DFT results

crystal; symmetry; method; volume per atom [Å³ per atom]
orthorhombic Ta₅Ru₆Cu; Immm; r²SCAN; 15.2
tetragonal VCrRh₆; P4/mmm; r²SCAN; 13.5
monoclinic Au₈In₂Si; Cm; r²SCAN; 19.0
orthorhombic CoNiPt; Imm2; r²SCAN; 12.4